Computed values

dissociation of adsorbed AlH₂Br into AlHBr* and H* on Al-terminated Al₃Ta(110) by rev-vdW-DF2 (remark: this method puts whole depositions too far uphill) → reaction energy (each species adsorbed separately) 0.70 eV
reaction PtF(g) + e⁻ → Pt⁺(g) + F⁻(g) + e⁻ by B2GP-PLYP-D3(BJ)//ωB97X-D3(BJ) (remark: not checked against measurements; includes a large, rough spin-orbit shift) → thermochemical threshold energy at 0 K 8.99 eV
hexagonal La2O3 (P-3m1), Rh on La's site by hybrid DFT (HSE06) → emission width at 300 K (hole capture at charge -2) 0.62 eV
single gas-phase pair of neutral Cl and Lu atoms, lowest state identified, spin-unrestricted SCF by scalar-relativistic r²SCAN → net number of unpaired spins (1.5 Å apart) 0.00, net number of unpaired spins (1.6 Å apart) 0.00, net number of unpaired spins (1.8 Å apart) 0.00, net number of unpaired spins (2 Å apart) 0.00
amorphous oxide with a metal composition of In:Ga:Zn = 4:1:1, O atom (bonded to 2 In, 1 Ga and 1 Zn at 1.92 to 2.28 Å), pristine, quenched model 2 by DFT (r2SCAN) (remark: such values missed their lab check; a learned potential made the glass) → quadrupole coupling C_Q of ¹⁷O 2.77 MHz, field-gradient asymmetry η 0.84
aqueous cleavage of the Si-O bond of C6H18O3Si3 (SMILES C[Si]1(C)O[Si](C)(C)[O:2][Si:1](C)(C)O1, between its mapped atoms) by acid hydrolysis with H3O⁺, 1 M etchant, 3 more waters treated explicitly, associative channel, distinct from the lowest-lying path found by PBE0-D3(BJ)/SMD//B3LYP-D4 (remark: this method missed its lab check; probably too high, as the hydronium must stay beside the bond) → Gibbs energy barrier at 25 °C (largest rise from the reactants or any minimum reached first) 96.4 kJ/mol
F on O's site in amorphous In-Zn oxide (In:Zn = 1:3), at an O site originally bonded to Zn at 1.98 Å, Zn at 2.03 Å, Zn at 2.04 Å, In at 2.06 Å by HISS (remark: a learned potential made the glass; not checked against measurements; one site in one model) → reaction energy of filling the O vacancy (negative if favourable) (from ½F2, charge 0 when empty and +1 when filled, Fermi level at the conduction band minimum) -4.78 eV, reaction energy of filling the O vacancy (negative if favourable) (from ½F2, charge +2 when empty and +1 when filled, Fermi level at the conduction band minimum) -4.71 eV
O vacancy in a TiN(001)/monoclinic HfO₂(010)/TiN(001) stack, in monoclinic HfO₂, 4.3 Å from the outermost electrode layer at interface 1, site with 3 Hf nearest neighbours, areal density 9.4×10¹³ cm⁻² by DFT (r2SCAN) (remark: one site in one model) → number of Bader electrons that the electrode gains from the defect -0.02, shortest distance across the vacancy, Hf-Hf 3.46 Å
dissociation of adsorbed AlH(CH₃)₂F into Al(CH₃)₂F* and H* on Al-terminated Al₃Ti(110) by optB88-vdW//rev-vdW-DF2 (remark: the same calculation in rev-vdW-DF2 missed its lab check) → activation barrier from the adsorbed reactant 0.24 eV
Ir(111) with 1/4 ML of substitutional Pt in the topmost layer by RPBE (remark: the added element's arrangement is assumed) → work function 5.31 eV
bare Mo(110), Cl atom (bonded to 3 Mo of the surface; one of 2 alike) of reacted AlCl3 (split into AlCl (on Mo) and 2 × Cl (on Mo)), coverage 0.89 per nm² by PBEsol ΔSCF on r²SCAN+rVV10 geometries (remark: not checked against measurements; other products may be lower) → core-level Cl 2p3/2 binding-energy shift (relative to Cl bonded to Al in gaseous AlCl3, after adding the adsorbate-free surface's work function) -2.20 eV
decomposition of chemisorbed or physisorbed CH₃N(CH₂)CH₂ to surface-bound CH₃N(CH)CH₂ and H on Al/Ir-terminated IrAl(110) by harmonic transition-state theory on RPBE//rev-vdW-DF2 → log10 of the forward rate constant in s⁻¹ (200 °C) 2.3, log10 of the forward rate constant in s⁻¹ (300 °C) 4.1, log10 of the forward rate constant in s⁻¹ (400 °C) 5.5, log10 of the backward rate constant in s⁻¹ (300 °C, per site at unit coverages) -2.2
excess Mo atom in non-crystalline Ta₂O₅, charge state +6, ground-state site in each structural model, averaged over models by DFT (r2SCAN) (remark: this method missed its lab check; a learned potential made the glass) → distance from Mo to its nearest atom 1.74 Å
monoclinic hafnium(IV) oxide (P2₁/c, #14), Sc-for-Hf substitution, spin magnetic moments of 2 and 1 μB in charge states +1 and 0, respectively by hybrid DFT (HSE06) (remark: the same atoms are lower as another defect; the host also self-traps holes; such energies were too low in their lab check) → vertical photoionization energy (hole release from charge +1) 1.44 eV
amorphous InGaZnO₄ with a low mass density of 4.75 g cm⁻³, O atom (bonded to 2 Ga and 1 Zn at 1.78 to 1.98 Å), pristine, quenched model 7 by HSE06 on r²SCAN geometries (remark: such values missed their lab check; a learned potential made the glass; the sign means little, as η is near 1) → quadrupole coupling C_Q of ¹⁷O -4.76 MHz
free-standing monolayer h-BN with a single B vacancy, at 4% biaxial tension, in a periodic sheet of 71 atoms by r²SCAN+rVV10 → highest filled level relative to the vacuum -6.18 eV, lowest empty level relative to the vacuum -4.76 eV
reaction Ge(SiH₃)(OH)₂-SiH₃ + HF + CH3COOH (aq, Ge-Si cleavage, SiGe cluster model), associative reaction path, 1 M etchant as a preformed complex, 3 added explicit waters by B3LYP-D4/C-PCM (remark: this method missed its lab check; ωB97M-V's barriers for Ge and SiGe are far above those from measured etch rates) → Gibbs energy rise at 25 °C (between the two points that set ωB97M-V's barrier) 156.9 kJ/mol
gas-phase abstraction Rh(C2H4)2(acac) + H → Rh(CH3C(O)CHC(CH2)O)(C2H4)2 + H2, acac: acetylacetonate by transition-state theory with Eckart tunneling on ωB97M-V//ωB97X-D3(BJ) (remark: not checked against measurements) → log10 of the reaction probability per collision (100 °C, high-pressure limit) -5.9, log10 of the reaction probability per collision (200 °C, high-pressure limit) -5.1, log10 of the reaction probability per collision (300 °C, high-pressure limit) -4.6, log10 of the reaction probability per collision (400 °C, high-pressure limit) -4.2
SF₆ adsorbate on dimerized Si₀.₅Ge₀.₅(100), 2×1 reconstruction, every dimer atom carrying exactly one Cl, coverage 0.82 × 10¹⁴ cm⁻², molecular state by r²SCAN+rVV10 (remark: not checked against measurements; one random arrangement of the alloy) → adsorption energy (negative if bound) -0.20 eV
amorphous SiO2 with 4.1 OH per nm², (cyclopentadienyl)tris(dimethylamido)hafnium adsorbed on a full inhibitor layer of butyltrihydroxysilane (bound by Si(nBu)(OH)3 + H* → SiC4H11O2* + H2O; 2.8 per nm²), less one molecule per cell,, 1.45 nm² cell, gas at 10 Pa by transition-state theory on ωB97M-V//r²SCAN+rVV10 (remark: not checked against measurements; a better pose may have been missed; one patch of a glass that a learned potential made; the slab has a lower form; with estimated vibrations) → log10 of the equilibrium fractional coverage by the intact molecule, ignoring reactions (250 °C) -7.0
gallium mononitride, P-for-N substitution neighboring an interstitial H atom, charge -1, Cs symmetry, local vibrational mode: the 3rd highest of 3 by DFT (r2SCAN) → harmonic wavenumber 1222 cm-1, harmonic wavenumber (D in place of the defect's H) 903 cm-1
wurtzite-type ZnO(101̄0), clean surface, reaction Zn(CF3COO)* + CF3COOH(g) → Zn(CF3COO)2* + H* (on O) at a top Zn atom (originally bonded to 3 O), periodic surface cell, 1.34 nm² in area by RPBE//r²SCAN+rVV10 (remark: not checked against measurements; a state may be metastable) → reaction energy of the ligand's uptake -0.75 eV
hafnium lead carbide (P6₃/mmc, #194), Fuchs–Sondheimer p = 0, no grain-boundary scattering, averaged over orientations by r²SCAN+SOC + a Boltzmann size-effect model (remark: not checked against measurements; its bulk resistivity comes from a calculation that missed its lab check) → thin-film resistivity at 295 K (5 nm thick) 75.0 μΩ cm, thin-film resistivity at 295 K (10 nm thick) 59.2 μΩ cm, thin-film resistivity at 295 K (20 nm thick) 50.9 μΩ cm, thin-film resistivity at 295 K (50 nm thick) 46.2 μΩ cm
reaction Ni(iPr-amd)2* → Ni(CH3CH(CH2)NC(CH3)NCH(CH3)CH3)(iPr-amd)* + H* on Al/Ni-terminated NiAl(110), iPr-amd: N,N'-diisopropylacetamidinate by RPBE//rev-vdW-DF2 (remark: this method puts whole depositions too far uphill) → reaction energy (each species adsorbed separately) -0.17 eV
amorphous oxide with a metal composition of In:Ga:Zn = 5:1:6, Ga atom (neighbours O at 1.78, 1.84, 1.84 and 1.90 Å; nearest metal Zn at 2.82 Å; 3.33 Å from the defect) at interstitial H (charge 0; as H on metal; nearest metals Zn at 1.7 Å, Zn at 1.7 Å, In at 3.0 Å, Ga at 3.3 Å and Zn at 3.7 Å) by DFT (r2SCAN) (remark: a learned potential made the glass; the structure isn't a minimum in HSE06; this method's Ga and In couplings were 30 to 70% too small in two measured radicals; the isotropic part lacks core polarization; this form is never the stable one in HSE06) → isotropic ⁶⁹Ga hyperfine coupling -18.5 MHz, principal ⁶⁹Ga hyperfine value (smallest in size) -17.9 MHz, principal ⁶⁹Ga hyperfine value (middle in size) -18.4 MHz, principal ⁶⁹Ga hyperfine value (largest in size) -19.4 MHz
Pt(MeCp)Me3 adsorbed on bare bixbyite In2O3(111), coverage 0.56 × 10¹⁴ cm⁻², molecular state by r²SCAN+rVV10 → deformation energy of the surface 0.08 eV, deformation energy of the adsorbate 0.07 eV, interaction energy of the deformed adsorbate and surface -1.44 eV, nonlocal dispersion term of the adsorption energy -0.58 eV
amorphous oxide with a metal composition of In:Ga:Zn = 3:1:1, In atom (with a share of the trapped electrons; neighbours O at 2.10, 2.13, 2.14 and 2.22 Å; nearest metal In at 3.05 Å; 1.91 Å from the defect) at an O vacancy (charge 0; the missing O was bonded to 3 In; nearest metals In at 1.9 Å, In at 1.9 Å, In at 2.0 Å, Ga at 3.5 Å and In at 3.8 Å) by HSE06 on r²SCAN geometries (remark: such values missed their lab check, which had only other elements; a learned potential made the glass) → quadrupole coupling C_Q of ¹¹⁵In 281 MHz, field-gradient asymmetry η 0.47
breakup of the free negative ion GeBr₃I⁻ into GeBr₃ and I⁻ fragments by ωB97M-V//ωB97X-D3(BJ) (remark: not checked against measurements) → dissociation energy at 0 K 1.81 eV
Ge(100)-(2×1), with one OH and one H on each dimer, and every OH on the same side of the row, band of the Ge-O stretch of O bonded to Ge and Mo (mixed with the skeletal bend at Mo bonded to Cl and three O; one mode per cell) at the reacting site after the step O-H* + MoO2Cl2 → O-MoO2Cl* + HCl, 1.3 nm² cell by DFT (PBEsol) (remark: the product may have lower forms) → harmonic wavenumber 449 cm-1
wurtzite-structure Al₀.₇₅Sc₀.₂₅N with 8.33% of its cation sites occupied by Lu, σ = 0, Al₃₂Sc₁₂Lu₄N₄₈ SQS (one configuration), homogeneous P reversal, wurtzite → h-BN-like → inverted wurtzite by DFT (LDA) (remark: the same calculation in r2SCAN+rVV10 missed its lab check; real films switch at far lower fields) → intrinsic coercive field from the path's steepest slope (forward) 11.3 MV/cm, intrinsic coercive field from the path's steepest slope (backward) 10.0 MV/cm
fluorine interstitial in the subsurface region of tetragonal MoSi₂(112) (Si-terminated), F coverage 4.8 atoms/nm² (4 per cell), most weakly bound atom at its most stable subsurface site within 2.15 Å of the surface, the rest staying adsorbed by rev-vdW-DF2 (remark: this method missed its lab check on pure metals; a host atom moved far off its site) → energy relative to F on the surface 3.56 eV
monoclinic (P21/c) HfO2 with Ti on 6.25% of the cation sites, clamped to the polar phase's (111) plane at +1% biaxial strain, in its own lowest orientation, one quasi-random Hf30Ti2O64 cell by r²SCAN+rVV10 (remark: the monoclinic phase is strongly distorted) → volume per cation site 34.99 Å³, mean in-plane stress (positive if tensile) 4.7 GPa